At the SevenNet-0 (machine-learned potential) level, cubic Al4 Mn8 Ta3 Ti1 [Pm-3m, #221] shows a mean atomic volume of 13.4 A^3/atom.

According to GGA-PBEsol, a neutral Cu-on-Pd antisite (8-fold site) in Pd3AgCu2 [P4/mmm] (24-atom cell) has a DOS within ~0.4 eV of E_F of 0.811 states/eV per atom.